{"compound": "Ga8SbAs7", "space_group": "F-43m", "method": "r2SCAN meta-GGA", "hole Fröhlich mass [mₑ]": 0.33, "Fröhlich-model mass m* of conduction electrons [mₑ]": 0.042}
{"compound": "scheelite-type BaO4W", "space_group": "I4_1/a", "method": "r2SCAN meta-GGA", "hole Fröhlich mass [mₑ]": 4.2, "Fröhlich-model mass m* of conduction electrons [mₑ]": 2.1}
{"compound": "zinc-blende AlAs", "space_group": "F-43m", "method": "r2SCAN meta-GGA", "hole Fröhlich mass [mₑ]": 0.60, "Fröhlich-model mass m* of conduction electrons [mₑ]": 0.34}
{"compound": "Hf2N2O", "space_group": "I4/mmm", "method": "r2SCAN meta-GGA", "hole Fröhlich mass [mₑ]": 0.89, "Fröhlich-model mass m* of conduction electrons [mₑ]": 0.49}